DFT results

| Compound | Symmetry | Case | Functional | Remark | Formation energy [eV] |
|---|---|---|---|---|---|
| Al$_3$Ru$_8$Ti$_5$ | P2/m | neutral Ru vacancy defect (VRu) (next to 6 Ru and 8 Ti), 32-atom supercell, elemental reference states | GGA-PBEsol | - | 2.9 |
| Zr$_4$N$_3$ | C2/m | neutral N vacancy defect (VN) (site 2 of 2), zirconium-rich, 42 atoms/cell | GGA-PBEsol | - | 0.1 |
| tricopper silicide (Cu$_3$Si) | Pmmn | neutral Cu vacancy defect (VCu) (site 2 of 2), silicon-rich, 32 atoms/cell | r²SCAN | - | 0.6 |
| In$_6$SrBa$_4$ | P$\bar{6}$m2 | neutral In vacancy defect (VIn) (10-fold site), 33-atom supercell, elemental reference states | HSE | doubtful: it includes the strain energy of another functional's geometry | 1.2 |
| Al$_7$Ag$_4$Ca$_3$ | P$\bar{1}$ | neutral Ag vacancy defect (VAg) (9-fold site), 28-atom supercell, elemental reference states | HSE | doubtful: it includes the strain energy of another functional's geometry | 1.1 |
| SnAlPt$_5$ | P4/mmm | neutral Sn-on-Pt antisite defect (SnPt) (11-fold site), 28-atom supercell, elemental reference states | SevenNet-l3i5 (machine-learned potential) | - | 0.6 |
| ZnNiPdSr | R3m | neutral Pd-on-Ni antisite defect (PdNi), 32-atom supercell, elemental reference states | GGA-PBEsol | - | -0.8 |
| Nb4VC2N3 | P3m1 | neutral Nb vacancy (site 4 of 4), 40-atom cell, from the pure elements | GAM | doubtful: it includes the strain energy of another functional's geometry | 3.0 |
| Pd$_2$LaO$_4$ | I4$_1$/a | neutral La-on-Pd antisite defect (LaPd), 28-atom supercell, elemental reference states | r²SCAN | - | -6.1 |
| CoNb$_3$ | Pm$\bar{3}$n | neutral Nb-on-Co antisite defect (NbCo), niobium-rich, 32 atoms/cell | r2SCAN+SOC | - | 0.6 |
| Sc$_2$YMgO | P4/mmm | neutral Mg-on-Y antisite defect (MgY), 30-atom supercell, elemental reference states | DFT-LDA | doubtful: it includes the strain energy of another functional's geometry | 1.3 |
| SnSi$_{11}$ | P31m | neutral Si vacancy defect (VSi) (site 5 of 5), silicon-rich, 36 atoms/cell | optPBE-vdW | doubtful: it includes the strain energy of another functional's geometry | 3.1 |
| SrTiO3 | R-3c | neutral O vacancy, 40-atom cell, from the pure elements | HSE | doubtful: it includes the strain energy of another functional's geometry | 5.9 |
| Ru$_3$Nb$_2$Y | P4/mmm | neutral Nb self-interstitial ($\mathrm{Nb_{i}}$), 24-atom supercell, elemental reference states | GGA-PBEsol | - | 5.9 |
| Y3Pd2 | R-3 | neutral H interstitial, 30-atom cell, Y-rich | r²SCAN | - | -0.9 |
| Ta$_2$ZrK$_3$O$_9$ | P$\bar{3}$m1 | neutral K vacancy defect (VK) (site 1 of 2), 45-atom supercell, elemental reference states | r²SCAN | - | 5.2 |
| AgCr4AlS8 | F-43m | neutral Ag interstitial, 28-atom cell, from the pure elements | GGA-PBEsol | not the ground state | 2.3 |
| MgCu9In2 | C2/m | neutral B interstitial, 36-atom cell, from the pure elements | PET-OMat-S (machine-learned potential) | - | 1.4 |
| Ag2CdP2S6 | - | neutral P-on-Ag antisite in a sheet, 33-atom cell, from the pure elements | PET-OMat-S (machine-learned potential) | - | 2.1 |
| Pu$_4$SeS$_3$ | Pm$\bar{3}$m | neutral S vacancy defect (VS), 32-atom supercell, elemental reference states | GGA-PBEsol | - | 5.5 |
| Ti2TaNbC4 | Pmmm | neutral Nb vacancy, 32-atom cell, from the pure elements | r2SCAN+SOC | doubtful: it includes the strain energy of another functional's geometry | 6.5 |
| Nb2Mn3Ge | R-3m | neutral Ge vacancy, 24-atom cell, from the pure elements | GGA-PBEsol | - | 3.6 |
| Y9In3O2 | P-3m1 | neutral Y vacancy (14-fold site), 28-atom cell, from the pure elements | r²SCAN | - | 1.0 |
| Ga$_3$Ni$_4$Y$_2$Si | P$\bar{4}$m2 | neutral Ga-on-Ni antisite defect (GaNi) (site 1 of 3), 30-atom supercell, elemental reference states | MACE-MPA-0 (machine-learned potential) | - | 0.1 |
| TaVPt14 | P4/mmm | neutral V-on-Pt antisite (site 1 of 5), 32-atom cell, from the pure elements | SevenNet-l3i5 (machine-learned potential) | - | -1.8 |
| CuIr$_5$MoW$_5$ | Pm | neutral W vacancy defect (VW) (site 1 of 5), 24-atom supercell, elemental reference states | r²SCAN | - | 3.2 |
| Zn6S3Se2Te | P3m1 | neutral Zn vacancy (site 6 of 6), 36-atom cell, from the pure elements | vdW-DF3-opt1 | doubtful: it includes the strain energy of another functional's geometry | 3.3 |
| Ga$_7$As$_4$Sb$_3$ | Cm | neutral Ga vacancy defect (VGa) (site 3 of 7), 28-atom supercell, elemental reference states | r2SCAN-L | doubtful: it includes the strain energy of another functional's geometry | 2.7 |
| PdPtCo2Ge2 | P4mm | neutral Ge-on-Co antisite, 24-atom cell, from the pure elements | GGA-PBEsol | - | 0.2 |
| ZnSn$_7$O$_8$ | Amm2 | neutral Sn vacancy defect (VSn) (site 5 of 5), 32-atom supercell, elemental reference states | rMS-RPBEl | doubtful: it includes the strain energy of another functional's geometry | 2.3 |
| In$_2$PSb | P1 | neutral P-on-Sb antisite defect (PSb) (site 2 of 2), 36-atom supercell, elemental reference states | r2SCAN+SOC | doubtful: it includes the strain energy of another functional's geometry | -0.1 |
| Ca2LaSe3 | P-3m1 | neutral Se interstitial, 24-atom cell, from the pure elements | SOGGA | doubtful: it includes the strain energy of another functional's geometry | 0.8 |